Calculated properties

Task: estimate the r2SCAN+D3(BJ) result for a sheet of IrO2 (2L, θ = 180°, O aligned over a deeper O atom).
Answer: unit-cell edge length a 3.127 Å, avg. NN distance rNN 2.018 Å, z_max − z_min of the atomic positions 6.012 Å and interlayer separation d (center to center) 4.205 Å

Q: What does PBE+D3(BJ) give for a sheet of HfSTe (2L, parallel, top-layer Te over bottom-layer Hf)?
A: The unit-cell edge length a is 3.750 Å, the avg. NN distance rNN is 2.653 Å, the z_max − z_min of the atomic positions is 9.604 Å and the interlayer separation d (center to center) is 6.372 Å.